When PbHfS3 (R3c) is calculated with r²SCAN+rVV10, the B_0 is 75 GPa. We ran r2SCAN meta-GGA on Mn4GaS5 (I4/m) and found that its B_0 is 80 GPa. When AgGaGeSe4 (I-4) is calculated with r²SCAN+rVV10, the B_0 is 39 GPa. We ran DFT (PBEsol) on Na6Zn5Mo11N22 (P3m1) and found that its B_0 is 192 GPa.